DFT (LDA) predicts that Ti₄N₃ (space group I4/mmm, #139) (remark: doubtful: it includes the strain energy of another functional's geometry) has a formation energy per atom of -1.9 eV/atom.
DFT-r2SCAN gives CdCu₂I₄ (space group P4̄2m, #111) a formation energy per atom of -0.6 eV/atom.
DFT-PBEsol predicts that Fe3RuSi4 (space group Im-3m) has a formation energy per atom of -0.6 eV/atom.
r2SCAN+SOC predicts that Cd2Si2PAs3 (space group C2) has a formation energy per atom of -0.2 eV/atom.
DFT-HSE06 predicts that Ti₂ZrBa₃O₉ (space group P3̄m1, #164) has a formation energy per atom of -3.3 eV/atom.
MACE-MPA-0 (machine-learned potential) predicts that Ge₃O₄ (space group P2₁/c, #14) (remark: doubtful: it includes the strain energy of another functional's geometry) has a formation energy per atom of -1.5 eV/atom.
DFT-r2SCAN gives Ca₈BaP₆ (space group R3̄, #148) a formation energy per atom of -1.3 eV/atom.
DFT-PBEsol gives ZnCuNiLu (space group R3m, #160) a formation energy per atom of -0.3 eV/atom.
PET-OMAD-S (machine-learned potential) predicts that PbGa₂Mg₄Ba (space group P4/mmm, #123) has a formation energy per atom of -0.3 eV/atom.
DFT-r2SCAN predicts that Pb₂SSeTe₂ (space group C2, #5) (remark: doubtful: it includes the strain energy of another functional's geometry) has a formation energy per atom of -0.1 eV/atom.
DFT-HSE06 predicts that Ac₄N₂SeO₂ (space group C2/m, #12) (remark: doubtful: it includes the strain energy of another functional's geometry) has a formation energy per atom of -2.1 eV/atom.
r2SCAN+D4 gives Al₃GaIn₄As₈ (space group I4̄m2, #119) (remark: doubtful: it includes the strain energy of another functional's geometry) a formation energy per atom of -0.5 eV/atom.
DFT-PBEsol predicts that TaW2Si6 (space group C222) has a formation energy per atom of -0.4 eV/atom.
MS2 gives IrCaAs (space group P6̄m2, #187) (remark: doubtful: it includes the strain energy of another functional's geometry) a formation energy per atom of -0.6 eV/atom.
PET-MAD-S 1.6 (machine-learned potential) predicts that NbFrN₂ (space group Fd3̄m, #227) has a formation energy per atom of -1.0 eV/atom.
DFT (LDA) predicts that Na2ZnPbSeS3 (space group Cm) (remark: doubtful: it includes the strain energy of another functional's geometry) has a formation energy per atom of -0.7 eV/atom.
DFT (LDA) gives Sn₈CuCo (space group C222, #21) a formation energy per atom of -0.1 eV/atom.
BEEF-vdW predicts that SrLi₄P₂ (space group R3̄m, #166) has a formation energy per atom of -0.9 eV/atom.
DFT-HSE06 gives SrAgF4 (space group I4/mcm) a formation energy per atom of -2.5 eV/atom.
r2SCAN+D3(BJ)-ATM gives Zn₃BeSe₄ (space group Pm, #6) (remark: doubtful: it includes the strain energy of another functional's geometry) a formation energy per atom of -0.8 eV/atom.
DFT-HSE06 predicts that MoV₅Si₂ (space group P4̄m2, #115) (remark: doubtful: it includes the strain energy of another functional's geometry) has a formation energy per atom of -0.6 eV/atom.
DFT-HSE06 predicts that Mg₂TeH₂ (space group I4/mmm, #139) (remark: doubtful: it includes the strain energy of another functional's geometry) has a formation energy per atom of -0.4 eV/atom.
DFT-r2SCAN predicts that Pt₄Nb₃Ta₅ (space group I4mm, #107) has a formation energy per atom of -0.5 eV/atom.
DFT-PBEsol predicts that SrMgZn2F8 (space group Cmmm) has a formation energy per atom of -3.0 eV/atom.
DFT (LDA) predicts that chalcopyrite GaAgSe₂ (space group I4̄2d, #122) has a formation energy per atom of -0.4 eV/atom. Measurements on GaAgSe2 (I-42d) find a formation enthalpy of -239.4 kJ/mol, or -0.6203 eV/atom (298 K, EMF).
optB88-vdW predicts that Al₃GaHf₂ (space group R3̄m, #166) has a formation energy per atom of -0.5 eV/atom.
r2SCAN+SOC predicts that AlIn₅As₆ (space group P3m1, #156) has a formation energy per atom of -0.4 eV/atom.
DFT (LDA) gives Ti₄ScHf₃As₄ (space group I4mm, #107) (remark: doubtful: it includes the strain energy of another functional's geometry) a formation energy per atom of -1.0 eV/atom.
SCAN predicts that Pt₂Fe (space group Immm, #71) (remark: doubtful: it includes the strain energy of another functional's geometry) has a formation energy per atom of -0.3 eV/atom.
DFT-HSE06 gives NbAu (space group P4/nmm) a formation energy per atom of -0.1 eV/atom.
DFT-HSE06 gives ZrNiSi2 (space group P4/nmm) a formation energy per atom of -0.7 eV/atom.
DFT-r2SCAN predicts that KNa2H3 (space group Immm) has a formation energy per atom of -0.3 eV/atom.